Calculated properties

gas-phase reaction ZrBr4 + NH3 → ZrBr3(NH2) + HBr by PBE0-D3(BJ) (remark: not checked against measurements; the saddle lies below the separated products; the barrier from the reactants' complex may be much higher) -> ΔH‡ (298 K), one step, relative to separated reactants 69.0 kJ/mol, ΔS^‡ of the elementary step at 298 K and 1 bar, vs. separated reactants -130 J/(mol K)